DFT results

[PBEsol] Ba2Bi2O2Se3 (C2/m) (remark: without LO-TO splitting): top zone-centre optical mode = 526 cm⁻¹
[PET-OMat-S (machine-learned potential)] CdPbTe2 (#166) (remark: without LO-TO splitting): top zone-centre optical mode = 107 cm⁻¹
[EAM (force field)] CoNiPt (#107) (remark: without LO-TO splitting): top zone-centre optical mode = 273 cm⁻¹
[PET-OMat-S (machine-learned potential)] Nb2Cr2CN (P4mm) (remark: without LO-TO splitting): top zone-centre optical mode = 603 cm⁻¹
[MACE-MPA-0 (machine-learned potential)] Au3Ga4In2 (#164) (remark: without LO-TO splitting): top zone-centre optical mode = 143 cm⁻¹
[PET-MAD-S 1.6 (machine-learned potential)] Al4F3N3 (#5) (remark: without LO-TO splitting): top zone-centre optical mode = 852 cm⁻¹
[SevenNet-0 (machine-learned potential)] NiPt3S4 (#47) (remark: without LO-TO splitting): top zone-centre optical mode = 412 cm⁻¹
[PET-OMat-S (machine-learned potential)] Cr2MoN2Nb (#99) (remark: without LO-TO splitting): top zone-centre optical mode = 571 cm⁻¹
[rVV10] Br2GeI2Pb (#10) (remark: without LO-TO splitting): top zone-centre optical mode = 150 cm⁻¹
[PBE+D3(BJ)] TiGePTe2 (R3m) (remark: without LO-TO splitting): top zone-centre optical mode = 291 cm⁻¹
[PET-OMAD-S (machine-learned potential)] ordered Si1.5Ge0.5C (#44) (remark: without LO-TO splitting): top zone-centre optical mode = 751 cm⁻¹
[PET-OMAD-S (machine-learned potential)] CdIr4 (#166) (remark: without LO-TO splitting): top zone-centre optical mode = 192 cm⁻¹